band alignment in G0W0 (on r²SCAN's bands) gives the (11-20) surface of ScAlCO in P6<sub>3</sub>mc an ionisation energy by G0W0 of 4.99 eV and an electron affinity by G0W0 of 2.41 eV. band alignment in G0W0 (on r²SCAN's bands) gives the (100) surface of AgAlSnTe4 in I-4 an ionisation energy by G0W0 of 5.64 eV and an electron affinity by G0W0 at the most stable face of 4.24 eV. band alignment in G0W0 (on r²SCAN's bands) gives the (0001) face of trigonal K2 O8 Rb1 Sc1 V2 in P-3m1 (atoms: as cut) an ionisation energy by G0W0 of 7.26 eV and an electron affinity by G0W0 of 1.60 eV. band alignment in G0W0 (on r²SCAN's bands) predicts that the (103) surface of MgAs<sub>4</sub> in P4<sub>1</sub>2<sub>1</sub>2 (remark: about 0.5 eV less on a face of like energy) has an ionisation energy by G0W0 of 5.81 eV and an electron affinity by G0W0 at the most stable face of 4.23 eV. band alignment in G0W0 (on r²SCAN's bands) gives the (010) surface of MgNb2O6 in Pbcn (remark: about 0.7 eV less on a face of like energy) an ionisation energy by G0W0 of 8.79 eV and an electron affinity by G0W0 of 3.22 eV. band alignment in G0W0 (on r²SCAN's bands) gives the (0001) surface of Sb<sub>3</sub>TeI<sub>4</sub>Cl<sub>3</sub> in P3m1 (remark: from the mean of two unlike faces) an ionisation energy by G0W0 of 6.90 eV and an electron affinity by G0W0 at the most stable face of 4.39 eV. band alignment in G0W0 (on r²SCAN's bands) gives the (0001) surface of Hg<sub>3</sub>(BO<sub>3</sub>)<sub>2</sub> in R-3c an ionisation energy by G0W0 of 8.02 eV and an electron affinity by G0W0 at the most stable face of 3.42 eV. band alignment in G0W0 (on r²SCAN's bands) gives the (110) surface of KGaTe<sub>2</sub> in I-42d (remark: about 0.5 eV more on a face of like energy) an ionisation energy by G0W0 of 5.56 eV, an electron affinity by G0W0 of 3.04 eV and a margin for making oxygen at pH 7 by G0W0 of 0.30 eV.